First-principles data

low-density amorphous InGaZnO4 (5.24 g/cm³), In atom (neighbours O at 2.09, 2.10, 2.15, 2.18 and 2.22 Å; nearest metal Zn at 3.21 Å; 3.49 Å from the defect) at an O vacancy holding one H (charge 0; as H on metal; the missing O was bonded to 2 In and 1 Zn; nearest metals In at 1.8 Å, In at 1.9 Å, Zn at 2.2 Å, Zn at 2.5 Å and In at 3.5 Å) by HSE06 on r2SCAN geometries (remark: not checked against measurements; a learned potential made the glass; this method's Ga and In couplings were 30 to 70% too small in two measured radicals; the isotropic part lacks core polarization; this form is never the stable one in HSE06) => isotropic hyperfine interaction with the indium-115 nucleus 53.3 MHz, ¹¹⁵In hyperfine interaction along the principal axis of weakest coupling 52.4 MHz, principal hyperfine parameter Aii of ¹¹⁵In (second largest in magnitude) 53.0 MHz, largest-magnitude eigenvalue of the In-115 hyperfine matrix 54.6 MHz
alpha-quartz SiO2 [P3221, trigonal], arsenic–fluorine defect pair (As_Si–F_i), charge +1, spin 1/2, about C1 symmetry, nucleus: O with 2 Si at 1.59 to 1.61 Å, 4.11 Å from the atom with the most spin by DD-PBE0 on HSE06 geometries => ¹⁷O A_iso -6.08 MHz, electron–nuclear dipolar coupling constant T for ¹⁷O (A∥ = A_iso + 2T) -1.68 MHz, ¹⁷O quadrupolar coupling constant CQ -5.25 MHz, net unpaired spin inside the atomic Voronoi polyhedron 0.008 electrons